When δ-titanium nitride (+5.4% [110]/[001] shear strain) is calculated with MEAM (force field), the lowest zone-centre optic mode frequency (negative when imaginary) is 454.1 cm-1.
We ran DFT (PBE) on ordered In0.75Ga0.25As0.5Sb0.5 in P-4m2 (under biaxial strain of +1.5% in the (001) plane) and found that its cell length a is 4.531 angstrom, its c is 12.41 angstrom, its calculated density is 5.264 g/cm^3, its average nearest-neighbor distance is 2.714 angstrom, its minimum first-shell coordination distance d_min of As is 2.711 angstrom and its maximum distance from As to its first-shell neighbors is 2.713 angstrom.
We ran DFT (PBE) on TaNb4CN4 in P3m1 and found that its average volume per atom is 11.0 Å^3/atom.
We ran PW91 on Nb2CN in Cmmm (+2.25% shear strain between [010] and [001]) and found that its calculated bandgap energy is 0.00 eV.